DFT results

Within revPBE, δ-tungsten mononitride in P-6m2, No. 187 (under +0.8% of biaxial strain in the (0001) plane) is found to have a density of states within about 0.4 eV of the Fermi level of 0.532 states/eV per atom. Y substituting for La in LaRu3B2 in P6/mmm (25% Y) was studied in DFT-PBE, where its density of states within about 0.4 eV of the Fermi level equals 0.719 states/eV per atom. Within PBE+D3(BJ), Zn substituting for Al (site 2 of 2) in Cu15Al4 in P4/mmm (12.5% Zn) is found to have a density of states within about 0.4 eV of the Fermi level of 0.313 states/eV per atom. A P dopant on a C site (P_C) (site 2 of 2) in Zr4C3N in R-3m, No. 166 (1 in 12) was studied in DFT-PBEsol, where its density of states within about 0.4 eV of the Fermi level equals 0.221 states/eV per atom. A neutral Sr vacancy in SrPtGe3 in I4mm (25-atom cell) was studied in DFT-PBEsol, where its density of states within about 0.4 eV of the Fermi level equals 0.356 states/eV per atom. A Ta dopant on a Zr site (Ta_Zr) in cubic cobalt hexafluorozirconate in Fm-3m, No. 225 (1 in 4) was studied in optB88-vdW, where its density of states within about 0.4 eV of the Fermi level equals 0.480 states/eV per atom, its spin polarisation near the Fermi level equals -99.99 %, its net spin moment of the cell equals 11 μB and its largest spin moment on one atom equals 2.595 μB. Within DFT-PBEsol, a neutral Si-on-Ni antisite in Mn3Ni2Si in Fd-3m (24-atom cell) is found to have a density of states within about 0.4 eV of the Fermi level of 0.806 states/eV per atom, a spin polarisation near the Fermi level of -18.39 %, a net spin moment of the cell of 39.94 μB and a largest spin moment on one atom of 3.171 μB. Within DFT-PBEsol, MnFeNi6 in Fm-3m, No. 225 is found to have a density of states within about 0.4 eV of the Fermi level of 0.882 states/eV per atom, a spin polarisation near the Fermi level of -21.14 % and a largest spin moment on one atom of 3.135 μB. Within DFT (LDA), an O dopant on a N site (O_N) (site 4 of 4) in YSc6N7 in R-3m, No. 166 (14.3% O) is found to have a density of states within about 0.4 eV of the Fermi level of 0.141 states/eV per atom. Within DFT-r2SCAN, Ge substituting for Si in LaPt3Si in Pmm2 (1 in 6) is found to have a density of states within about 0.4 eV of the Fermi level of 0.484 states/eV per atom. Within vdW-DF, a Re dopant on a Mo site (Re_Mo) (site 2 of 2) in Mo3SnS8 in P-6m2, No. 187 (16.7% Re) is found to have a density of states within about 0.4 eV of the Fermi level of 0.190 states/eV per atom and a spin polarisation near the Fermi level of 5.86 %. NbWAl10 in P312, No. 149 was studied in DFT-PBEsol (remark: doubtful), where its density of states within about 0.4 eV of the Fermi level equals 0.295 states/eV per atom. An As dopant on a Te site (As_Te) in Hf2SSe2Te in P3m1, No. 156 (1 in 4) was studied in optB88-vdW (remark: doubtful: the average over energy may be far from the value at the Fermi level itself, and can even change the other way), where its density of states within about 0.4 eV of the Fermi level equals 0.178 states/eV per atom. Within DFT-PBE, a neutral Ta-on-Al antisite (site 2 of 2) in D022 TaAl3 in I4/mmm (36-atom cell) is found to have a density of states within about 0.4 eV of the Fermi level of 0.283 states/eV per atom. Within DFT-PBEsol, Ta3Hf4TiSi8 in Pmm2, No. 25 is found to have a density of states within about 0.4 eV of the Fermi level of 0.526 states/eV per atom. Within WC, WGeSi in I4mm, No. 107 is found to have a density of states within about 0.4 eV of the Fermi level of 0.196 states/eV per atom. Within optB88-vdW, a Bi dopant on a Nb site (Bi_Nb) in 1T-niobium diselenide in P-3m1, No. 164 (11.1% Bi) (remark: doubtful: a reported test of magnetic order or of stability may not show what is said of it) is found to have a density of states within about 0.4 eV of the Fermi level of 0.443 states/eV per atom. Within DFT-PBEsol, a Pd dopant on an Ir site (Pd_Ir) (site 1 of 2) in HfTiIr2Si4 in Pm, No. 6 (1 in 8) is found to have a density of states within about 0.4 eV of the Fermi level of 0.495 states/eV per atom. Within r²SCAN+D3(BJ), Sr2ZnBi2 in Ibam is found to have a density of states within about 0.4 eV of the Fermi level of 0.074 states/eV per atom. Within DFT-PBEsol, MnCoP in Pnma, No. 62 is found to have a density of states within about 0.4 eV of the Fermi level of 0.529 states/eV per atom, a spin polarisation near the Fermi level of -16.63 % and a largest spin moment on one atom of 2.511 μB. An In dopant on a Mg site (In_Mg) (next to 10 Mg and 2 Pb) in Mg5Pb in P-62m, No. 189 (1 in 30) was studied in optB88-vdW, where its density of states within about 0.4 eV of the Fermi level equals 0.408 states/eV per atom. Co substituting for Ir in Ru5Ir in R32 (1 in 4) was studied in DFT-r2SCAN, where its density of states within about 0.4 eV of the Fermi level equals 0.845 states/eV per atom. An In dopant on a Sn site (In_Sn) in Ca2SnGe in Amm2, No. 38 (25% In) was studied in DFT-PBEsol, where its density of states within about 0.4 eV of the Fermi level equals 0.432 states/eV per atom. Within DFT-r2SCAN, a neutral Ta vacancy in TaGe2 in P3212 (27-atom cell) is found to have a density of states within about 0.4 eV of the Fermi level of 0.314 states/eV per atom. Within r²SCAN+SOC, an In dopant on a Sn site (In_Sn) in SnGe9 in R3m, No. 160 (1 in 4) is found to have a density of states within about 0.4 eV of the Fermi level of 0.069 states/eV per atom. Within DFT (LDA), Mo5B2Si in Fmmm is found to have a density of states within about 0.4 eV of the Fermi level of 0.610 states/eV per atom. Within rev-vdW-DF2, a neutral Se monovacancy (V_Se) (site 1 of 5) in Pt3TeSe5 in P3m1, No. 156 (36-atom cell) is found to have a density of states within about 0.4 eV of the Fermi level of 0.312 states/eV per atom. AuInSeTe in R3m, No. 160 was studied in PBEsol+D3(BJ), where its density of states within about 0.4 eV of the Fermi level equals 0.262 states/eV per atom. Within GFN1-xTB (tight binding), a neutral Si monovacancy (V_Si) (next to 2 C) in CSi3 in P-4m2, No. 115 (32-atom cell) is found to have a density of states within about 0.4 eV of the Fermi level of 0.252 states/eV per atom. W2HfTiO8 in Pmmm, No. 47 was studied in DFT-PBEsol, where its density of states within about 0.4 eV of the Fermi level equals 0.448 states/eV per atom. MoAlB MAB phase in Cmcm, No. 63 was studied in DFT-PBE, where its density of states within about 0.4 eV of the Fermi level equals 0.224 states/eV per atom. Ni4GeSi3 in Pmm2, No. 25 was studied in DFT-PBEsol, where its density of states within about 0.4 eV of the Fermi level equals 0.296 states/eV per atom.